compound & space group & functional & relative energy ΔE of the lowest-energy competitor found (crystal = 0, both optimised only with a machine-learning force field) [meV atom⁻¹] \\
\hline
CaO6Ta2 & Pmc21 & the learned potential PET-MAD & 11 \\
Cs2Te & Fm-3m & the learned potential PET-MAD & 13 \\
Cs3CuO3 & P-62m & the learned potential PET-OMATPES & -23 \\